A W atom (bonded to 4 N, and to O of the surface) of intact adsorbed W(NtBu)2(NMe2)2 on amorphous Al$_{2}$O$_{3}$ with 7.2 OH groups/nm² (surface coverage 0.45 nm⁻²) was studied in r2SCAN+rVV10 (remark: one small patch, and a learned potential made the glass; the surface is metastable, as it has a lower form; at best metastable, as a reacted form is lower), where its shortest W-N bond distance equals 1.74 Å, its length of the longest tungsten–nitrogen bond equals 2.22 Å, its d(W–O_surf) equals 2.39 Å and its vertical offset Δz from the highest non-H atom of the pre-adsorption surface equals 1.0 Å.